HfIr3B2 [P6/mmm] was studied in r²SCAN, where its formation energy per atom equals -0.6 eV/atom.
Within optB86b-vdW, BPN2F2 [Pc] is found to have a formation energy per atom of -1.6 eV/atom.
Within PBE, BaMgSnS4 [I-4] is found to have a formation energy per atom of -1.2 eV/atom.
Within HSE06+D3, ZrSiTe [P4/nmm] is found to have a formation energy per atom of -1.0 eV/atom.